Relaxed structures from a DFT study of GaAlAs2 (P-4m2) with Si on 3.12% of the Ga sites (3.4×10²⁰ cm⁻³); ordered alloy, periodic array of neutral dopants, at the undoped r2SCAN lattice

They can include metastable forms, forms that only their symmetry keeps from distorting, and reference structures, such as a clean host or a free molecule. Many lattices were held, and may come from another functional.

A doped cell (32 Al, 64 As, 31 Ga and 1 Si atoms), relaxed in r2SCAN on the undoped crystal's lattice:
128
Lattice="8.0284 8.0284 11.3381 8.0284 -8.0284 -11.3381 -8.0284 8.0284 -11.3381" pbc="T T T"
As 2.008 0 -18.423
Ga 0 0 -16.999
As 4.013 -2.005 -15.583
As 0 2.008 -15.583
As 4.013 2.005 -15.583
Al 2.007 -2.006 -14.172
Al -2.007 2.006 -14.172
Al 2.007 2.006 -14.172
As 6.014 -4.009 -12.764
As 2.006 0 -12.761
As 6.019 0 -12.762
As -2.005 4.015 -12.762
As 2.005 4.015 -12.762
As 6.014 4.009 -12.764
Ga 4.007 -4.007 -11.338
Ga 0 0 -11.338
Ga 4.012 0 -11.34
Ga -4.007 4.007 -11.338
Ga 0 4.012 -11.336
Ga 4.007 4.007 -11.338
Ga -4.006 8.028 -11.313
Ga 0 8.028 -11.334
Ga 4.006 8.028 -11.313
As 8.028 -6.06 -9.95
As 8.028 6.06 -9.95
As 4.015 -2.005 -9.914
As 8.028 -2.016 -9.915
As 0 2.006 -9.915
As 4.015 2.005 -9.914
As 8.028 2.016 -9.915
As -4.009 6.014 -9.912
As 0 6.019 -9.915
As 4.009 6.014 -9.912
Al 2.006 -2.007 -8.504
Al 6.021 -2.009 -8.504
Al -2.006 2.007 -8.504
Al 2.006 2.007 -8.504
Al 6.021 2.009 -8.504
Al -6.008 6.035 -8.503
Al -2.001 6.02 -8.499
Al 2.001 6.02 -8.499
Al 6.008 6.035 -8.503
Al -6.008 10.021 -8.503
Al -2.001 10.037 -8.499
Al 2.001 10.037 -8.499
Al 6.008 10.021 -8.503
As 6.026 -4.021 -7.1
As 10.031 -4.021 -7.1
As 2.008 0 -7.093
As 6.021 0 -7.091
As 10.036 0 -7.092
As -2.005 4.013 -7.093
As 2.005 4.013 -7.093
As 6.026 4.021 -7.1
As 10.03 4.021 -7.1
As -2.006 8.028 -7.093
As 2.006 8.028 -7.093
As 6.02 8.028 -7.085
Ga 8.028 -4.017 -5.671
Ga 0 0 -5.677
Ga 4.011 0 -5.667
Ga 8.028 0 -5.669
Ga -4.01 4.018 -5.669
Ga 0 4.021 -5.672
Ga 4.01 4.018 -5.669
Ga 8.028 4.017 -5.671
Ga -4.007 8.028 -5.666
Ga 0 8.028 -5.669
Ga 4.007 8.028 -5.666
Ga -4.01 12.039 -5.669
Ga 0 12.036 -5.672
Ga 4.01 12.039 -5.669
As 0 2.008 -4.253
As 4.008 -2.002 -4.238
As 8.028 -2.008 -4.247
As 12.049 -2.002 -4.238
As 4.008 2.002 -4.238
As 8.028 2.008 -4.247
As 12.049 2.002 -4.238
As 0 6.023 -4.246
As 4.016 6.023 -4.245
As 8.028 6.02 -4.245
As 0 10.034 -4.246
As 4.016 10.034 -4.245
Al 6.019 -2.007 -2.834
Al 10.037 -2.007 -2.834
Al -1.993 2.02 -2.835
Al 1.993 2.02 -2.835
Al 6.019 2.007 -2.834
Al 10.037 2.007 -2.834
Al -2.008 6.028 -2.84
Al 2.008 6.028 -2.84
Al 6.021 6.023 -2.834
Al -2.008 10.029 -2.84
Al 2.008 10.029 -2.84
Al -1.993 14.036 -2.835
Al 1.993 14.036 -2.835
As 1.968 0 -1.388
As 6.012 0 -1.423
As 10.044 0 -1.423
As 14.088 0 -1.388
As 2.014 4.02 -1.426
As 6.023 4.014 -1.424
As 10.034 4.014 -1.424
As 2.009 8.028 -1.424
As 6.022 8.028 -1.423
As 2.014 12.037 -1.426
Si 0 0 0
Ga 0 4.023 -0.026
Ga 4.021 4.021 0
Ga 8.028 4.016 0.002
Ga 0 8.028 -0.004
Ga 4.016 8.028 -0.002
Ga 0 12.034 -0.026
As 4.02 2.014 1.426
As 8.028 2.009 1.424
As 12.037 2.014 1.426
As 4.014 6.023 1.424
As 8.028 6.022 1.423
As 4.014 10.034 1.424
Al 2.007 6.019 2.834
Al 6.023 6.021 2.834
Al 2.007 10.037 2.834
As 6.023 4.016 4.245
As 10.034 4.016 4.245
As 6.02 8.028 4.245
Ga 4.017 8.028 5.671
As 8.028 6.02 7.085
